Computed values

Crystal; Space group; System; Method; Remark; Result
ordered InSb0.75P0.25; #8; uniaxial strain ε = -1% along [001]; HISS; -; calculated band gap 0.38 eV
Ba2Sn3O8; #12; +1.5% biaxial strain parallel to (001); rigid-ion Morse (force field); without LO-TO splitting; ω_max(Γ) 732 cm-1
ordered CdS0.5Te0.5; #31; at 2 gigapascals; DFT-HSE06; -; calculated band gap 1.29 eV
Ti2W2C3; #12; -; DFT-PBEsol; -; "electronic density of states near the Fermi level (within about 0.2 eV) 0.340 states/eV per atom; isotropic shear modulus μ (Hill approximation) 172.4 GPa; Hill-averaged Young's modulus 425.8 GPa; isotropic Poisson ratio (VRH) 0.235; vL (polycrystal) 6.810 km s⁻¹; transverse elastic wave velocity in the polycrystal 4.010 km s⁻¹"